DFT results

- a C vacancy near the interface of SiO2 on 4H-SiC(11-20), 0.8 Å into the 4H-SiC from interface 2, at a site bonded to 1 O + 3 Si: HISS (remark: one site in one model; the defect moves or rebonds away from this site; includes a wider rearrangement of the stack; a charge may be bound only by the small cell; an unsure charge correction; the same calculation in HSE06 missed its lab check) ε(0/-3) − E_VBM, 4H-SiC 3.21 eV